When ZrTa7C8 (space group I4/mmm) is calculated with PBEsol, the ΔHf is -0.70 eV atom⁻¹.
When a free-standing 2D crystal of VSnS2Se2 is calculated with r2SCAN+rVV10, the work function Φ is 6.05 eV.
When GeAl2O4 (space group Fd-3m) is calculated with PBE, the electron effective mass is 0.87 m0.
When Ga4Al2P3As3 (space group P3m1) is calculated with GFN1-xTB (tight binding), the volume per atom is 22.6 Å3/atom.
We ran PBEsol on MgMn (space group Pm-3m) and found that its D(E) averaged from about 0.4 eV below to about 0.4 eV above EF is 0.944 states/eV per atom and its maximum atom-resolved spin moment is 3.408 μB.
When ordered ZnS0.2Te0.8 (space group R3m) is calculated with PBEsol, the electron effective mass is 0.11 m0.
When AlB2-type ScB2 is calculated with SevenNet-l3i5 (machine-learned potential), the lowest q = 0 optical phonon frequency ν_opt (minus sign if imaginary) is 348.1 cm-1.
When LaAlPb (space group I4_1md) is calculated with PBE, the volume per atom is 28.5 Å3/atom.